Simulation summary

- Zn2MgY in Fm-3m, cubic: DFT-r2SCAN colour CIELAB (L*) 72, colour CIELAB (a*) 3, colour CIELAB (b*) -15, colour CIELAB (C*) 15
- Pt2Au in I4/mmm: DFT-r2SCAN colour CIELAB (L*) 87, colour CIELAB (a*) 1, colour CIELAB (b*) 4, colour CIELAB (C*) 5